DFT results

| formula | system | method | remark | result |
|---|---|---|---|---|
| α-cristobalite SiO₂(101) with 4.9 single Si-OH groups per nm² | reaction O-Hf(NEtMe)3* + H2S → O-Hf(NEtMe)2(SH)* + HNEtMe (co-reactant's ligand exchange; following O-H* + Hf(NEtMe)4 → O-Hf(NEtMe)3* + HNEtMe; the grafted Hf is bonded to one O and one OH of the surface), in-plane supercell area 1.63 nm² | HSE06-D3(BJ)//r2SCAN+rVV10 | r2SCAN+rVV10 missed its lab check on barriers; a lower path may exist; the saddle may be that of another motion | Ea from the adsorbed state 0.35 eV; transition state energy with respect to the isolated reactants -0.16 eV; reverse barrier from the adsorbed products 0.60 eV; Ea,overall incl. desorption (largest energy increase from any state to a later one) 0.46 eV |
| Si(111) covered by 1 ML F (one per top Si atom) | etch step (*Si)3Si• + SF4(g) → (*Si)3SiF + SF3(g) (the dangling bond taking F from SF4), 1.15 nm² slab cell | HSE06-D3(BJ)//r2SCAN+rVV10 | this method missed its lab check on barriers; semilocal DFT tends to lower or remove radicals' barriers | Ea from the adsorbed state 0.26 eV; TS energy relative to separated reactants -0.04 eV; reverse barrier from the adsorbed products 1.66 eV; Ea,overall (largest rise from any state to a later one, incl. desorption) 0.26 eV |